Formula, Space group, Case, Functional, Result
M'-type TaYO4, -, shear strain of +2.4% between the [010] and [001] directions, MGGAC, directionally averaged hole effective mass (harmonic mean) 1.992 m_e
LuAlCl6, C2, -, mTASK, calculated energy gap 7.17 eV